Computed values

crystal, space group, system, method, result
zircon-type NbBO₄, -, "temperature: 300, grain: 20, mass of: Nb, mass: 50.9", "Boltzmann equation in r2SCAN, with Nb's mass set to 50.9", "wave-like tunneling fraction of the lattice thermal conductivity at 300 K from the Boltzmann transport equation in r2SCAN with the mass of one element altered 1 %; relative weight of four-phonon processes in the scattering of heat-conducting phonons at 300 K after changing the mass of one atomic species (r2SCAN Boltzmann transport) 2 %; mean free path Λ50 at which the normalized cumulative κ_lat reaches 0.5 (r²SCAN BTE, one element's mass modified, T = 300 K) 75.3 nm; orientationally averaged lattice thermal conductivity κ_lat with boundary scattering in 20 nm grains and the mass of one element changed (r²SCAN-BTE, T = 300 K) 12.96 W/(m K)"
KTeSe, "I4̄2d, no. 122", "temperature: 300, mass of: K, mass: 73.0", "Boltzmann equation in r2SCAN+rVV10, with K's mass set to 73", "wave-like tunneling fraction of the lattice thermal conductivity at 300 K from the Boltzmann transport equation in r2SCAN with the mass of one element altered 50 %; relative weight of four-phonon processes in the scattering of heat-conducting phonons at 300 K after changing the mass of one atomic species (r2SCAN Boltzmann transport) 17 %; mean free path Λ50 at which the normalized cumulative κ_lat reaches 0.5 (r²SCAN BTE, one element's mass modified, T = 300 K) 9.0 nm"
CsAgCdSe₂, "P2₁/c, no. 14", "temperature: 300, mass of: Se, mass: 127.6", "Boltzmann equation in r2SCAN+rVV10, with Se's mass set to 127.6", "wave-like tunneling fraction of the lattice thermal conductivity at 300 K from the Boltzmann transport equation in r2SCAN with the mass of one element altered 31 %; relative weight of four-phonon processes in the scattering of heat-conducting phonons at 300 K after changing the mass of one atomic species (r2SCAN Boltzmann transport) 14 %; mean free path Λ50 at which the normalized cumulative κ_lat reaches 0.5 (r²SCAN BTE, one element's mass modified, T = 300 K) 19.3 nm; κph,a (300 K, r2SCAN BTE, modified mass for one atomic species) 0.57 W/(m K); b-axis lattice thermal conductivity at 300 K (BTE, r2SCAN) with the atomic mass of one element changed 0.52 W/(m K); r²SCAN Boltzmann transport lattice thermal conductivity κ_lat along c at 300 K with an artificial mass for one element 0.48 W/(m K)"
marcasite-type osmium diphosphide, -, "temperature: 300, mass of: P, mass: 4.0", "Boltzmann equation in r2SCAN, with P's mass set to 4", "wave-like tunneling fraction of the lattice thermal conductivity at 300 K from the Boltzmann transport equation in r2SCAN with the mass of one element altered 0.0 %; relative weight of four-phonon processes in the scattering of heat-conducting phonons at 300 K after changing the mass of one atomic species (r2SCAN Boltzmann transport) 2 %; mean free path Λ50 at which the normalized cumulative κ_lat reaches 0.5 (r²SCAN BTE, one element's mass modified, T = 300 K) 486.5 nm"